First-principles data

| Compound | Space group | Case | Method | Remark | Summed spin population Σρ(Hf) [electrons] | Summed spin population Σρ(N) [electrons] | Summed spin population Σρ(O) [electrons] | Summed spin population Σρ(Ta) [electrons] |
|---|---|---|---|---|---|---|---|---|
| HfO2 | Pca21 | N on O's site next to Ta on Hf's site, charge +1, spin 1/2, on the O site with 3 Hf at a mean 2.10 Å, about C1 symmetry | HSE | the electron may be partly the host's own | -0.01 | 0.83 | 0.19 | -0.01 |